Computed values

| Formula | Space group | Case | Theory | Remark | Result |
|---|---|---|---|---|---|
| the reaction Al(CH3)2ClF* → Al(CH3)2F* + Cl* on Al-terminated RuAl(100) | - | - | RPBE//rev-vdW-DF2 | - | activation barrier from the adsorbed reactant 0.39 eV |
| NH<sub>2</sub>/NH-terminated amorphous Si<sub>3</sub>N<sub>4</sub> (4.3 NH<sub>2</sub>/nm², 4.3 NH/nm²) | - | tetrakis(tert-butoxo)hafnium adsorbed on a full inhibitor layer of butanal (bound by butanal → C4H8O*; 0.9 per nm²), simulation cell cross-section 1.16 nm² | transition-state theory on ωB97M-V//r2SCAN+rVV10 | not checked against measurements; crowded by its periodic images; one patch of a glass that a learned potential made; the slab has a lower form; with estimated vibrations | Arrhenius activation energy of molecular desorption (250 °C) 1.52 eV; log10 of the rate constant of molecular desorption in s⁻¹ (150 °C) 2.6; log10 of the rate constant of molecular desorption in s⁻¹ (250 °C) 6.1; log10 of the rate constant of molecular desorption in s⁻¹ (350 °C) 8.5 |
| hydrogen-passivated (2×1) reconstruction of the silicon (001) surface, outside the reaction site | - | reaction SiH3Cl(g) → SiH2Cl* + H* (dissociative adsorption) at the two atoms of one dimer (bare Si and bare Si), periodic surface cell, 2.36 nm² | transition-state theory on r2SCAN+rVV10 | this method missed its lab check on barriers | log10 of the rate constant of crossing the barrier in s⁻¹ (from the adsorbed state, 800 °C) 11.9; log10 of the rate constant of crossing the barrier in s⁻¹ (from the adsorbed state, 1000 °C) 12.0 |
| non-crystalline In-Zn oxide of metal composition In:Zn = 1:3 | - | Zn atom (bonded to 4 O at 1.89 to 2.06 Å), pristine, quenched model 1 | DFT-r2SCAN | such values missed their lab check; a learned potential made the glass | quadrupole coupling C_Q of ⁶⁷Zn 34.1 MHz; field-gradient asymmetry η 0.56 |
| the aqueous reaction Si(NH2)3(N(CH3)2) + H3PO4 → CH3(NHCH3) + Si(NH2)3(OP(O)(OH)2) | - | undissociated molecules at 1 mol/L in pure water, no explicit solvent | ωB97M-V/SMD//B3LYP-D4 | checked against only a few measurements | Gibbs energy of reaction at 25 °C -103.0 kJ/mol; electronic energy of reaction -118.1 kJ/mol |
| second transition state in the aqueous cleavage of the Si-Cl bond of SiCl2(OH)-Cl by water (helped by HF) | - | 3 further explicit waters, etchant at 1 mol/L, associative path; at this point: 2 H transfers | ωB97M-V/SMD//B3LYP-D4 | - | Si-Cl Wiberg bond order (bond to the leaving group) 0.80; intrinsic atomic orbital charge on the central Si 1.44 e; intrinsic atomic orbital charge on the leaving Cl -0.38 e |
| gas-phase conversion of RuCl₂(CO)₃ to Ru(SiH₃)Cl(CO)₃ via silylation by Si₂H₆ with release of SiH₃Cl | - | - | CCSD(T)//ωB97X-D3(BJ) | not checked against measurements | reaction enthalpy at 298 K -132.4 kJ/mol |
| gas-phase reaction Ru(iPr-amd)2(CO)2 + NH3 → Ru(NH2)(iPr-amd)(CO)2 + HiPr-amd | - | iPr-amd: N,N'-diisopropylacetamidinato | transition-state theory on ωB97M-V//PBE0-D3(BJ) | not checked against measurements; the saddle lies below the separated products; the barrier from the reactants' complex may be much higher | log10 of the rate per molecule in s⁻¹ under 100 Pa of the co-reactant (200 °C) -4.7; log10 of the rate per molecule in s⁻¹ under 100 Pa of the co-reactant (300 °C) -2.0; log10 of the rate per molecule in s⁻¹ under 100 Pa of the co-reactant (400 °C) -0.1 |
| GaMe3 adsorbed on bare Ge(100), with buckled dimers (p(2×2)) | - | coverage 0.78 per nm², intact | RPA@PBEsol//r2SCAN+rVV10 | not checked against measurements; distant slab atoms move, so it may depend on the cell's size; at best metastable, as a reacted form is lower in r2SCAN+rVV10 | adsorption energy (negative if bound) -0.39 eV |
| gas-phase reaction CH3C(CH2)CCH → CH2C(CH2)CCH + H | - | - | CCSD(T)//PBE0-D3(BJ) | not checked against measurements; the program warned about an electronic state | reaction enthalpy at 298 K 382.8 kJ/mol |
| zincblende GaN with 8.33% Sc cation substitution | - | zero stress, one Ga<sub>44</sub>Sc<sub>4</sub>N<sub>48</sub> special quasirandom structure (SQS) | HSE06 on r2SCAN+rVV10 geometries | not checked against measurements | highest filled level relative to the wurtzite phase's (aligned at the anions) 0.00 eV; lowest empty level relative to the wurtzite phase's (aligned at the anions) -0.17 eV |
| tetragonal GeO<sub>2</sub> | - | - | DFT-HSE06 | - | on-site force constant of O (softest direction) 7.9 eV/Å²; on-site force constant of O (intermediate direction) 22.5 eV/Å²; on-site force constant of O (stiffest direction) 30.4 eV/Å² |
| NH<sub>2</sub>/H-terminated AlN(10-10) (one NH<sub>2</sub> on each surface Al, one H on each surface N) | - | loss peak (mostly the scissor of NH2 bonded to Al) in the infrared difference spectrum (after less before, reacting groups only, field normal to the surface, 20 cm-1 line width) of the step N-H* + MoO2Cl2 → N-MoO2Cl* + HCl, supercell cross-section 0.9 nm² | r2SCAN+rVV10 | the product may have lower forms | harmonic wavenumber 1555 cm-1 |
| dissociation of adsorbed SiI<sub>2</sub>CH<sub>3</sub> into SiICH<sub>3</sub>* and I* on Si-terminated C54 TiSi<sub>2</sub>(111) | - | - | optB88-vdW//rev-vdW-DF2 | not checked against measurements | reaction energy (each species adsorbed separately) -0.16 eV |
| BP | F-43m | Frank partial bounding an extrinsic stacking fault, b = 1/3⟨111⟩, ξ = ⟨110⟩, SF plane (111), best core geometry from the search, dipole configuration under periodic boundary conditions, core spacing 16 Å | DFT-r2SCAN | the same calculation in HSE06 missed its lab check; the cell has little or no gap, so it may not be converged; an electronic state is unsure; bands overlap or are partly filled | highest filled level above the bulk valence band (over both cores, with a bulk gap of 1.42 eV) 0.95 eV; lowest empty level above the bulk valence band (over both cores, with a bulk gap of 1.42 eV) 0.94 eV |
| amorphous Ga-Zn oxide (Ga:Zn = 5:1) | - | O atom (bonded to 3 Ga and 1 Zn; 4.00 Å from the defect) at interstitial H (charge +1; as a hydroxyl; nearest metals Ga at 2.5 Å, Zn at 2.6 Å, Ga at 2.8 Å, Ga at 3.4 Å and Zn at 3.5 Å) | DFT-r2SCAN | not checked against measurements; a learned potential made the glass; includes a lasting rearrangement of the glass; without the cell's charged background, about 0.2 eV higher per unit of positive charge; with the core hole its sign may differ | initial-state O 1s binding-energy shift (relative to its element's mean in the defect-free film) 1.11 eV; initial-state O 1s binding-energy shift (relative to the same atom without the defect) 0.17 eV |
| an extra Bi atom in organosilicate glass (SiCOH) with CH2 as a quarter of its bridges | - | charge 0, mean over cells | DFT-r2SCAN | the glass is a bond-switching model; charge or spin leaves the guest in some cells; a saddle is unconfirmed | Bader charge of Bi (at the transition state of migration) 0.22 e; net spin moment (at the transition state of migration) 2.3 μB; distance from Bi to its nearest atom (at the transition state of migration) 2.41 Å; strain energy of the glass (at the transition state of migration) 1.14 eV |
| oxygen interstitial defect in a-In-Ga-O, In/Ga = 3/1 | - | at a site where it rests at charge 0 as a peroxide ion, with O bonded to In at 2.11 Å, In at 2.13 Å, and O bonded to In at 2.12 Å, Ga at 2.14 Å, Fermi level at the conduction band minimum, against ½O2 | DFT-HSE06 | a learned potential made the glass; not checked against measurements, and a related check on crystals missed; a single hole may be bound too weakly; one site in one model | formation energy (charge -1) 1.02 eV |
| Si0.5Ge0.5(100)-(2×1), with one Cl on each dimer atom, after adsorbing 1.6 O per nm² | - | 1.23 nm² cell | r2SCAN+rVV10 | a rebuilt layer, which a real surface needn't reach; one random arrangement of the alloy; this method missed its lab check on level shifts | shift of the vacuum level from the unmodified surface (against the potential deep in the slab) 0.03 eV |
| monoclinic HfO2(001) between Ti3AlC(001) electrodes | - | Ti atom (bonded to 1 C at 2.10 Å, 1 O at 2.54 Å, 3 Al at 2.82 to 2.91 Å and 1 Hf at 3.27 Å; in the electrode's outer plane) in a stack | PBEsol ΔSCF on r2SCAN geometries | atoms' shifts narrowly missed their lab check; one small model of the interface; the stack's own moments are left out | core-level Ti 2p3/2 binding energy (from the Fermi level, calibrated to one measured line) 454.78 eV; core-level Ti 2p binding-energy shift (relative to the mean line inside the electrode) 0.19 eV; initial-state part of the Ti 2p shift (relative to the mean line inside the electrode) 0.41 eV; final-state (screening) part of the Ti 2p shift (relative to the mean line inside the electrode) -0.22 eV |
| AlZr | Cmcm | randomly distributed Zr vacancies, Zr-site fraction 12%, overall site fraction 6.2/100 | DFT-PBEsol | many defects may have changed form on relaxing | shortest distance from Zr to the nearest Zr 2.94 Å; shortest distance from Zr to the nearest Al 2.74 Å; shortest distance from Al to the nearest Al 2.51 Å |
| InGaZnO<sub>4</sub> in a low-density amorphous state at 5.53 g/cm³ | - | O atom (bonded to 1 Ga and 2 Zn; to 1 Ga and 3 Zn without the defect; 1.60 Å from the defect) at interstitial H (charge -1; as a hydroxyl; nearest metals Ga at 2.2 Å, Zn at 2.4 Å, In at 2.7 Å, Ga at 2.8 Å and Zn at 2.9 Å) | HSE06 on r2SCAN geometries | such values missed their lab check; a learned potential made the glass; metals trap two of the electrons, and in HSE06 such forms are almost never as stable as charge +1; includes a lasting rearrangement of the glass | quadrupole coupling C_Q of ¹⁷O -2.95 MHz |
| ligand-exchange pathway from SiHCl<sub>3</sub> + SiH<sub>2</sub>I<sub>2</sub> to SiCl<sub>3</sub>I + SiH<sub>3</sub>I in the gas phase | - | - | r2SCAN-D4//ωB97X-D3(BJ) | not checked against measurements | activation enthalpy at 298 K (from separated reactants, singlet path) 182.0 kJ/mol |
| elementary step SiCl<sub>3</sub>I* + * → SiCl<sub>2</sub>I* + Cl* on Mo<sub>3</sub>Si(110) with Si termination | - | - | rev-vdW-DF2 | not checked against measurements; an adsorbed state has a lower form, perhaps behind a barrier | reaction energy (each species adsorbed separately) -1.35 eV |
| amorphous InGaZnO_x (In/Ga/Zn molar ratio 1/2/1) | - | Ga atom (neighbours O at 1.82, 1.89, 1.90 and 1.92 Å; nearest metal Zn at 3.03 Å; 4.65 Å from the defect) at an O vacancy (charge +1; the missing O was bonded to 2 Ga and 1 Zn; nearest metals Ga at 1.6 Å, Zn at 2.6 Å, Ga at 2.7 Å, Ga at 2.9 Å and Ga at 3.1 Å) | LAK on r2SCAN geometries | not checked against measurements; a learned potential made the glass; the isotropic part lacks core polarization; this form is never the stable one in HSE06 | isotropic ⁶⁹Ga hyperfine coupling 94.0 MHz; principal ⁶⁹Ga hyperfine value (smallest in size) 90.0 MHz; principal ⁶⁹Ga hyperfine value (middle in size) 90.0 MHz; principal ⁶⁹Ga hyperfine value (largest in size) 101 MHz |
| orthorhombic Sb<sub>2</sub>Se<sub>3</sub> | Pnma | Y<sub>Sb</sub>, Wyckoff 4c, CN = 6 (Se), d<sub>avg</sub> = 2.95 Å | r2SCAN+rVV10 | - | distance from the Y atom to its nearest neighbour, Se (charge +2) 2.86 Å; displacement of the Y atom from the lattice site (charge +2) 0.71 Å; distance from the Y atom to its nearest neighbour, Se (charge 0) 2.88 Å; displacement of the Y atom from the lattice site (charge 0) 0.39 Å; distance from the Y atom to its nearest neighbour, Se (charge -2) 2.85 Å; displacement of the Y atom from the lattice site (charge -2) 0.41 Å |
| La2Cu2In | P4/mbm | r2SCAN structure | DFT-PBEsol | - | ballistic conductance per area (across the (001) plane) 0.469 ×10¹⁵ S/m²; ballistic conductance per area (across the (100) plane) 0.379 ×10¹⁵ S/m²; ballistic conductance per area (across the (110) plane) 0.368 ×10¹⁵ S/m²; ballistic conductance per area (across the (101) plane) 0.470 ×10¹⁵ S/m²; ballistic conductance per area (across the (111) plane) 0.468 ×10¹⁵ S/m² |
| a-SiO<sub>2</sub> slab with 4.1 surface OH per nm² | - | reaction [C2H3O2]* + TiCl4 → Cl* + [C2H3O2]TiCl3 at a full inhibitor layer of acetic acid (bound by AcOH + OH* → C2H3O2* + H2O; 3.4 per nm²), 1.45 nm² supercell, gas pressure 10 Pa | transition-state theory on r2SCAN+rVV10 | not checked against measurements; an unconfirmed saddle; one patch of a glass that a learned potential made; the slab has a lower form; with estimated vibrations | log10 of the prefactor of the reaction from the adsorbed state in s⁻¹ (250 °C) 13.1; log10 of the rate constant of the reaction from the adsorbed state in s⁻¹ (250 °C) -0.2 |
| Fe-doped, O-deficient tetragonal Hf<sub>0.5</sub>Zr<sub>0.5</sub>O<sub>2</sub> (P42/nmc) with Fe on 6.25% of cation sites and compensating vacancies on 1.56% of O sites | - | zero stress, one Hf<sub>15</sub>Zr<sub>15</sub>Fe<sub>2</sub>O<sub>63</sub> special quasirandom structure (SQS) | DFT-HSE06 | the same calculation in r2SCAN+rVV10 missed its lab check; the tetragonal cell is distorted, and is tetragonal only on average; the cell is held, and may deform if free; linear only in small fields; functionals disagree widely | mean static permittivity (at fixed strain) 36.2; lowest principal static permittivity (at fixed strain) 18.8; middle principal static permittivity (at fixed strain) 36.9; highest principal static permittivity (at fixed strain) 53.0 |
| amorphous In-Ga-Zn oxide (In:Ga:Zn = 2:2:1) | - | Ga atom (bonded to 4 O; 2.73 Å from the defect) at interstitial H (charge -1; as H on metal; nearest metals In at 1.9 Å, In at 2.0 Å, Zn at 2.5 Å, Ga at 2.7 Å and Zn at 3.1 Å) | DFT-r2SCAN | not checked against measurements; a learned potential made the glass; usually not the lowest form at this charge; includes a lasting rearrangement of the glass; without the cell's charged background, about 0.2 eV higher per unit of positive charge; with the core hole its sign may differ | initial-state Ga 1s binding-energy shift (relative to its element's mean in the defect-free film) 0.26 eV; initial-state Ga 1s binding-energy shift (relative to the same atom without the defect) 0.14 eV |
| single gas-phase pair of neutral O and Sr atoms | - | lowest potential curve found, separated-atom asymptote set to zero | scalar-relativistic CCSD(T) | not checked against measurements | interaction energy (1 Å apart) 42.82 eV; interaction energy (1.1 Å apart) 24.53 eV; interaction energy (1.2 Å apart) 13.66 eV; interaction energy (1.3 Å apart) 6.949 eV; interaction energy (1.4 Å apart) 2.622 eV; interaction energy (1.5 Å apart) -0.218 eV |
| single gas-phase pair of neutral V and Os atoms | - | lowest potential curve found, separated-atom asymptote set to zero | scalar-relativistic MP2 | not checked against measurements; lacks spin-orbit coupling, which matters here | interaction energy (1 Å apart) 121.9 eV; interaction energy (1.1 Å apart) 68.21 eV |